Q: What does PBEsol give for Ti4CoCu (P4/mmm) (-0.5% biaxial strain in the (110) plane)?
A: The perpendicular strain ε⊥ along the (110) normal is 0.512 %.

Task: estimate the r²SCAN+rVV10 result for AlBNSb (P3m1, No. 156) (P = 6 GPa).
Answer: volume change -6.396 %

Task: estimate the MACE-MPA-0 (machine-learned potential) result for VS (vanadium monosulfide) (I4_1md, No. 109).
Answer: G_Hill 89.38 GPa, VRH-averaged elastic modulus E 226.4 GPa, elastic constant C11 286.8 GPa, elastic constant C12 125.4 GPa, elastic constant C13 94.54 GPa and elastic constant C33 257.9 GPa

Q: What does PBEsol give for InF3 (R-3c) (on the lattice of IrF3)?
A: The lowest optical phonon frequency at Γ (imaginary shown as negative) is 89.80 1/cm, the average high-frequency dielectric constant is 2.575, the n∞ (orientational average) is 1.605 and the optical anisotropy Δn (ne − no) is -0.005.